Computed values

We ran HSE06 on r2SCAN geometries on a Zn atom (bonded to 5 O; to 3 O without the defect; 3.79 Å from the defect) at interstitial H (charge +1; as a hydroxyl; nearest metals Zn at 2.4 Å, In at 2.7 Å, In at 2.7 Å, In at 2.7 Å and Ga at 3.4 Å) in amorphous multicomponent oxide with In, Ga and Zn cations in a mole ratio of 3:1:2 (remark: such values missed their lab check; a learned potential made the glass) and found that its quadrupole coupling C_Q of ⁶⁷Zn is -40.3 MHz.
We ran r2SCAN on a Zn atom (bonded to 4 O at 1.91 to 2.23 Å) in amorphous In-Ga-Zn oxide (In:Ga:Zn = 1:1:4) (defect-free, quenched sample 4) (remark: such values missed their lab check; a learned potential made the glass) and found that its quadrupole coupling C_Q of ⁶⁷Zn is 29.8 MHz and its field-gradient asymmetry η is 0.14.